Calculated properties

Sr3Ca5N4F4 [#8] / r²SCAN / theoretical density 3.662 g/cc / mean distance to the closest neighbouring atom 2.456 Å / cell length a 12.44 Å / b-axis lattice constant 7.360 Å / lattice constant c 7.263 Å / lattice parameter β (conventional cell) 125.7 degrees
Nb2Ta2CN2 [#44] / r²SCAN / theoretical density 11.56 g/cc / mean distance to the closest neighbouring atom 2.143 Å / cell length a 4.403 Å / b-axis lattice constant 4.425 Å / lattice constant c 8.665 Å / first-shell ⟨d⟩ at the Ta site 2.183 Å
Fr2CsK3Br6 [#12] / r²SCAN / theoretical density 3.782 g/cc / mean distance to the closest neighbouring atom 3.424 Å / cell length a 8.514 Å / b-axis lattice constant 14.74 Å / lattice constant c 8.701 Å / lattice parameter β (conventional cell) 109.0 degrees
Nb4CN [C2/m] / r²SCAN / theoretical density 7.923 g/cc / mean distance to the closest neighbouring atom 2.181 Å / cell length a 11.23 Å / b-axis lattice constant 3.129 Å / lattice constant c 5.419 Å / lattice parameter β (conventional cell) 118.9 degrees
BaNi2Al2 [#12] / r²SCAN / theoretical density 4.749 g/cc / mean distance to the closest neighbouring atom 2.537 Å / cell length a 5.851 Å / b-axis lattice constant 6.670 Å / lattice constant c 5.971 Å / lattice parameter β (conventional cell) 112.1 degrees
TiWRhGa [#44] / r²SCAN / theoretical density 11.36 g/cc / mean distance to the closest neighbouring atom 2.676 Å / average distance from W to its 8 nearest neighbors 2.677 Å
Sc2Co3Ir [#166] / GGA-PBEsol / theoretical density 9.290 g/cc / mean distance to the closest neighbouring atom 2.558 Å / cell length a 4.810 Å / lattice constant c 12.28 Å / average nearest-neighbor distance at the 6-coordinate Co site 2.428 Å
Zr4B2TeSe [#187] / r²SCAN / theoretical density 6.659 g/cc / mean distance to the closest neighbouring atom 2.554 Å / cell length a 3.617 Å / lattice constant c 13.05 Å / average nearest-neighbor distance at the 6-coordinate B site 2.442 Å
BaCd2PtSi [I4mm] / r²SCAN / theoretical density 8.185 g/cc / mean distance to the closest neighbouring atom 2.736 Å / cell length a 4.622 Å / lattice constant c 11.12 Å / average nearest-neighbor distance at the 4-coordinate Cd site 2.818 Å
La2YInN [#123] / GGA-PBEsol / theoretical density 6.684 g/cc / mean distance to the closest neighbouring atom 2.671 Å / cell length a 5.061 Å / lattice constant c 4.806 Å / average distance from La to its 2 nearest neighbors 2.531 Å / average distance from Y to its 2 nearest neighbors 2.403 Å
scheelite-type barium molybdate / r²SCAN / theoretical density 4.908 g/cc / mean distance to the closest neighbouring atom 1.935 Å / cell length a 5.616 Å / lattice constant c 12.76 Å / average distance from Ba to its 8 nearest neighbors 2.769 Å; vs experiment: density = 4.975 g/cm³ (298 K), a = 5.572, c = 12.8 Å (tetragonal, ball-milled 5 h at 500 rpm, 24 nm crystallites, powder XRD)
CaP3 [C2/m] / HSE / theoretical density 2.705 g/cc / mean distance to the closest neighbouring atom 2.372 Å / cell length a 11.04 Å / b-axis lattice constant 7.355 Å / lattice constant c 4.337 Å / lattice parameter β (conventional cell) 112.1 degrees